Computed values

K2BeSiS4 [P2/c]
functional: DFT-r2SCAN
volumetric mass density: 2.00 g cm⁻³
energy relative to competing phases: 24 meV per atom
cohesive energy: 4.01 eV per atom

Zn3Be8GeTe12 [P1]
functional: r2SCANh
calculated fundamental gap including spin–orbit effects: 1.38 eV
volumetric mass density: 5.19 g cm⁻³
energy relative to competing phases: 62 meV per atom

Y3ScO6 [R-3]
functional: DFT-HSE06
calculated smallest direct gap: 6.23 eV
volumetric mass density: 4.83 g cm⁻³
energy relative to competing phases: -5 meV per atom

AgAl₂AsS₂ [#36]
functional: HSE06 with spin-orbit coupling where it matters, at 300 K
HSE06 hole DOS mass: 0.93 m_0

Sc₃Ti₂B₄N₃ [#186]
functional: DFT-r2SCAN
G-modulus: 202 GPa
elastic modulus: 470 GPa

bismuth selenide (Bi₁₀Se₃) [#166]
functional: r2SCAN+rVV10
volumetric mass density: 9.05 g cm⁻³
energy relative to competing phases: 8 meV per atom
cohesive energy: 2.74 eV per atom
density of states at the Fermi energy: 0.07 per eV per atom

neodymium gadolinium aluminum oxide (Nd₃GdAl₄O₁₂) [#6]
functional: DFT-r2SCAN
lowest zone-centre optical mode frequency: 64 cm⁻¹

Be₂GaAlSbAsTe₂ [#160]
functional: r2SCAN+rVV10
formation energy from the elements: -0.4 eV per atom

GaB₃As₄ [#121], H in an interstitial position
functional: the study of a defect (r2SCAN+rVV10, against HSE06's band edges)
defect formation energy at mid-gap under the most favorable growth conditions: 2.48 eV

Mg₁₅OsBr₆Cl₂₆ [#166]
functional: r2SCAN+rVV10
V/N: 23 Å^3/atom

lanthanum bismuth selenide (LaBiSe) [#129], (111) surface
functional: r2SCAN+rVV10
surface energy: 0.7 J/m^2

Zr₄Ge₄Si [#59]
functional: DFT-r2SCAN
G-modulus: 79 GPa
elastic modulus: 196 GPa

Nb₅B₂HSe [#140]
functional: DFT-r2SCAN
formation energy from the elements: -0.6 eV per atom

Hf2W3Re [R-3m], (01-15) surface
functional: DFT-r2SCAN
E_vac − E_F: 4.1 eV

copper beryllium gallium selenide (CuBe₂GaSe₄) [#121]
functional: DFT-r2SCAN
G-modulus: 42 GPa
elastic modulus: 107 GPa

bismuth indium selenide (BiInSe₂) [#11], orbitals: Bi In Se
functional: the single-layer tool (HSE06, on r2SCAN+rVV10's structure)
band gap E_g of an isolated single layer at the HSE06 level: 0.99 eV

Cu4BeSi2S7 [Cc], (111) surface
functional: DFT-r2SCAN
remark: may be polar
surface energy: 0.5 J/m^2

terbium nickel phosphide (Tb₃Ni₄P₄) [#71]
functional: DFT-r2SCAN
G-modulus: 91 GPa
elastic modulus: 225 GPa

AlV₂O₂(BO₃) [#55]
functional: r2SCAN+U
volumetric mass density: 4.33 g cm⁻³
energy relative to competing phases: 11 meV per atom

La2SbTe [R-3m]
functional: DFT (LDA)
volumetric mass density: 6.76 g cm⁻³
energy relative to competing phases: -3 meV per atom
density of states at the Fermi energy: 0.45 per eV per atom

NiPt intermetallic [#166], (01-12) surface, slab: large
functional: RPBE
RPBE ΔE_ads(*O): 1.05 eV

Ca₂AcPI₄ [#11]
functional: DFT-r2SCAN
net spin moment: 0.0 μB per atom

RhB [Pnma]
functional: DFT-r2SCAN
V/N: 10 Å^3/atom

InSiSe3 [P-31m]
functional: r2SCAN+rVV10
V/N: 25 Å^3/atom